Relaxed structures from a DFT study of these cases:
- bis(1-dimethylamino-2-propoxo)copper adsorbed on bare Ru(0001)
- the reaction Cu(dmap)2 → C10H23CuN2O2* + H* (by C-H scission; Cu(dmap)2 = bis(1-dimethylamino-2-propoxo)copper) on bare Ru(0001)
- the reaction Cu(dmap)2 → Cu(dmap)* + dmap* (Cu(dmap)2 = bis(1-dimethylamino-2-propoxo)copper) on bare Ru(0001)

They can include metastable forms and reference structures, such as a clean host or a free molecule. Learned potentials proposed many of the starting structures, and made any amorphous part.

A slab (C10CuH24N2O2Ru100), relaxed in r2SCAN+rVV10 with the first 50 atoms held:
139
Lattice="13.485 0 0 -6.7425 11.6784 0 0 0 30" pbc="T T F"
Ru 0 1.557 6
Ru 2.697 1.557 6
Ru 5.394 1.557 6
Ru 8.091 1.557 6
Ru 10.788 1.557 6
Ru -1.348 3.893 6
Ru 1.348 3.893 6
Ru 4.045 3.893 6
Ru 6.742 3.893 6
Ru 9.44 3.893 6
Ru -2.697 6.228 6
Ru 0 6.228 6
Ru 2.697 6.228 6
Ru 5.394 6.228 6
Ru 8.091 6.228 6
Ru -4.045 8.564 6
Ru -1.348 8.564 6
Ru 1.348 8.564 6
Ru 4.045 8.564 6
Ru 6.742 8.564 6
Ru -5.394 10.9 6
Ru -2.697 10.9 6
Ru 0 10.9 6
Ru 2.697 10.9 6
Ru 5.394 10.9 6
Ru 1.348 0.779 8.126
Ru 4.045 0.779 8.126
Ru 6.742 0.779 8.126
Ru 9.44 0.779 8.126
Ru 12.136 0.779 8.126
Ru 0 3.114 8.126
Ru 2.697 3.114 8.126
Ru 5.394 3.114 8.126
Ru 8.091 3.114 8.126
Ru 10.788 3.114 8.126
Ru -1.348 5.45 8.126
Ru 1.348 5.45 8.126
Ru 4.045 5.45 8.126
Ru 6.742 5.45 8.126
Ru 9.44 5.45 8.126
Ru -2.697 7.786 8.126
Ru 0 7.786 8.126
Ru 2.697 7.786 8.126
Ru 5.394 7.786 8.126
Ru 8.091 7.786 8.126
Ru -4.045 10.121 8.126
Ru -1.348 10.121 8.126
Ru 1.348 10.121 8.126
Ru 4.045 10.121 8.126
Ru 6.742 10.121 8.126
Ru 2.698 1.565 10.233
Ru 10.778 1.553 10.242
Ru -1.351 3.903 10.234
Ru 4.05 3.889 10.244
Ru -0.004 6.233 10.239
Ru 2.698 6.234 10.246
Ru -4.045 8.555 10.248
Ru -1.347 8.567 10.248
Ru 1.349 8.566 10.245
Ru 4.046 8.567 10.247
Ru -5.407 10.89 10.241
Ru -2.689 10.891 10.238
Ru 0.001 1.56 10.252
Ru 5.397 1.559 10.269
Ru 8.09 1.557 10.254
Ru 1.354 3.89 10.271
Ru 6.741 3.893 10.255
Ru 9.432 3.894 10.256
Ru -2.697 6.227 10.252
Ru 5.395 6.231 10.255
Ru 8.089 6.227 10.26
Ru 6.742 8.568 10.262
Ru -0.001 10.902 10.254
Ru 2.7 10.899 10.257
Ru 5.402 10.898 10.292
Ru 1.399 0.758 12.288
Ru 4.043 0.778 12.311
Ru 6.753 0.778 12.307
Ru 9.404 0.758 12.3
Ru 12.11 0.8 12.308
Ru -0.046 3.111 12.334
Ru 2.722 3.143 12.317
Ru 5.389 3.122 12.307
Ru 8.086 3.117 12.304
Ru 10.817 3.102 12.301
Ru 6.741 5.444 12.305
Ru -1.356 5.501 12.294
Ru 1.361 5.501 12.297
Ru 4.049 5.454 12.31
Ru 9.439 5.452 12.305
Ru -2.688 7.782 12.299
Ru 0 7.787 12.301
Ru 2.691 7.781 12.301
Ru 5.375 7.757 12.292
Ru 8.106 7.751 12.295
Ru -4.03 10.142 12.285
Ru -1.312 10.1 12.3
Ru 1.349 10.122 12.306
Ru 4.015 10.116 12.3
Ru 6.739 10.091 12.397
O -4.154 11.561 13.857
O -1.398 2.52 13.965
Cu 1.395 3.939 14.276
N 6.85 10.037 14.746
H -4.95 8.748 14.826
H 4.953 9.114 14.833
H 0.24 0.437 14.922
H 6.96 7.945 14.908
H 4.922 10.885 14.905
H -0.976 5.608 15.036
H 9.879 1.873 15.121
H -2.268 3.978 15.111
C 7.525 8.819 15.237
C 5.457 9.994 15.239
C -4.508 11.404 15.219
C 11.698 3.002 15.256
C -6.013 11.239 15.364
H 2.247 1.845 15.528
H -3.983 10.519 15.599
C 10.678 2.044 15.847
H 0.43 6.333 15.795
H 3.787 1.059 15.864
C -0.321 5.551 15.906
C 2.707 0.954 15.974
N 0.354 4.241 15.97
H 11.141 1.083 16.086
C -0.619 3.149 16.228
H -0.06 2.211 16.266
H 7.574 8.826 16.336
H 5.445 9.945 16.339
H -6.241 11.215 16.443
H 10.235 2.456 16.756
H -0.906 5.723 16.821
H 2.067 5.042 16.892
H 2.456 0.897 17.036
C 1.319 4.275 17.087
H -1.054 3.319 17.226
H 1.814 3.31 17.179
H 0.805 4.504 18.031

A slab (C10CuH24N2O2Ru100), relaxed in r2SCAN+rVV10 with the first 50 atoms held:
139
Lattice="13.485 0 0 -6.7425 11.6784 0 0 0 30" pbc="T T F"
Ru 0 1.557 6
Ru 2.697 1.557 6
Ru 5.394 1.557 6
Ru 8.091 1.557 6
Ru 10.788 1.557 6
Ru -1.348 3.893 6
Ru 1.348 3.893 6
Ru 4.045 3.893 6
Ru 6.742 3.893 6
Ru 9.44 3.893 6
Ru -2.697 6.228 6
Ru 0 6.228 6
Ru 2.697 6.228 6
Ru 5.394 6.228 6
Ru 8.091 6.228 6
Ru -4.045 8.564 6
Ru -1.348 8.564 6
Ru 1.348 8.564 6
Ru 4.045 8.564 6
Ru 6.742 8.564 6
Ru -5.394 10.9 6
Ru -2.697 10.9 6
Ru 0 10.9 6
Ru 2.697 10.9 6
Ru 5.394 10.9 6
Ru 1.348 0.779 8.126
Ru 4.045 0.779 8.126
Ru 6.742 0.779 8.126
Ru 9.44 0.779 8.126
Ru 12.136 0.779 8.126
Ru 0 3.114 8.126
Ru 2.697 3.114 8.126
Ru 5.394 3.114 8.126
Ru 8.091 3.114 8.126
Ru 10.788 3.114 8.126
Ru -1.348 5.45 8.126
Ru 1.348 5.45 8.126
Ru 4.045 5.45 8.126
Ru 6.742 5.45 8.126
Ru 9.44 5.45 8.126
Ru -2.697 7.786 8.126
Ru 0 7.786 8.126
Ru 2.697 7.786 8.126
Ru 5.394 7.786 8.126
Ru 8.091 7.786 8.126
Ru -4.045 10.121 8.126
Ru -1.348 10.121 8.126
Ru 1.348 10.121 8.126
Ru 4.045 10.121 8.126
Ru 6.742 10.121 8.126
Ru 4.045 3.89 10.246
Ru 6.741 3.9 10.246
Ru 2.693 6.219 10.236
Ru -4.044 8.56 10.249
Ru 4.061 8.569 10.243
Ru -0.013 10.905 10.206
Ru -0.01 1.556 10.261
Ru 2.691 1.561 10.253
Ru 5.399 1.567 10.254
Ru 8.088 1.569 10.259
Ru 10.799 1.56 10.256
Ru -1.349 3.895 10.251
Ru 1.345 3.888 10.254
Ru 9.44 3.895 10.256
Ru -2.696 6.231 10.254
Ru -0.002 6.231 10.255
Ru 5.399 6.229 10.254
Ru 8.091 6.229 10.252
Ru -1.357 8.564 10.263
Ru 1.358 8.567 10.254
Ru 6.749 8.565 10.256
Ru -5.396 10.9 10.255
Ru -2.702 10.89 10.256
Ru 2.703 10.898 10.255
Ru 5.385 10.905 10.268
Ru 1.374 0.776 12.289
Ru 3.997 0.808 12.29
Ru 6.736 0.789 12.309
Ru 9.441 0.823 12.279
Ru -0.002 3.136 12.296
Ru 2.709 3.121 12.302
Ru 5.391 3.125 12.301
Ru 8.086 3.122 12.303
Ru 10.774 3.145 12.3
Ru 1.345 5.444 12.312
Ru 9.445 5.449 12.303
Ru -1.348 5.461 12.31
Ru 4.033 5.45 12.293
Ru 6.746 5.451 12.307
Ru 0.018 7.748 12.324
Ru 2.747 7.724 12.273
Ru -2.696 7.787 12.309
Ru 5.41 7.751 12.3
Ru 8.105 7.781 12.31
Ru -4.051 10.115 12.306
Ru -1.366 10.126 12.328
Ru 4.005 10.086 12.342
Ru 6.771 10.108 12.294
Ru 1.299 10.174 12.287
Ru 12.132 0.769 12.393
O -0.072 10.971 13.851
Cu 1.674 8.61 14.271
O 3.571 9.952 14.361
H 6.451 10.469 14.515
N 12.165 0.619 14.714
H 0.745 1.074 14.835
H -0.335 2.488 14.826
H 5.664 8.219 14.822
H 10.067 0.568 14.953
H 10.802 2.186 15.025
H 5.663 1.343 15.145
C -0.209 1.467 15.198
H -1.259 9.23 15.188
C 5.701 10.914 15.197
H 4.489 0.021 15.257
C 10.922 1.141 15.316
C -0.196 11.066 15.277
C 4.518 9.964 15.395
H -0.534 7.09 15.452
C 5.457 0.382 15.623
H 0.773 11.429 15.642
C 5.067 8.57 15.676
H 4.244 7.865 15.813
C -0.524 9.696 15.855
N 0.624 8.767 15.987
H 6.198 10.987 16.177
H -0.199 1.478 16.298
C 0.099 7.416 16.277
H 3.991 10.308 16.301
H 10.973 1.075 16.413
H 0.931 6.717 16.372
H 5.707 8.552 16.563
H 5.396 0.528 16.704
H -0.988 9.815 16.846
H 1.871 10.192 16.915
C 1.487 9.191 17.101
H -0.479 7.425 17.212
H 2.33 8.505 17.187
H 0.925 9.19 18.045
